DFT results

r2SCAN+rVV10 predicts that iodoethane adsorbed on clean (111) surface of copper (lateral cell area: 0.88 nm²) has a shortest distance from the molecule's I to the surface's Cu of 2.72 Å and a net Bader charge of the adsorbed molecule of 0.09 e.